First-principles data

Q: What does DFT-r2SCAN give for Sc5Rh2 [C2/c]?
A: The modulus of rigidity (G) is 21.7 GPa, the modulus of elasticity in tension is 59.9 GPa, the Poisson's ratio is 0.38, the D$_{calc}$ is 4.84 g/cm3, the inverse volume compressibility is 82.1 GPa and the universal anisotropy index A^U is 0.86.